Task: estimate the r2SCAN+rVV10 result for MgCd<sub>3</sub>HgO<sub>5</sub> [P1] (remark: doubtful: the cell and its end members may not have kept one structure).
Answer: mixing energy relative to MgCd<sub>4</sub>O<sub>5</sub> and MgHg<sub>4</sub>O<sub>5</sub> in the I-4 structure -2.651 meV per atom

Q: What does MACE-MPA-0 (machine-learned potential) give for MgCd<sub>2</sub>Hg<sub>2</sub>O<sub>5</sub> [P1] (remark: doubtful: the cell and its end members may not have kept one structure)?
A: The mixing energy relative to MgCd<sub>4</sub>O<sub>5</sub> and MgHg<sub>4</sub>O<sub>5</sub> in the I-4 structure is 0.860 meV per atom.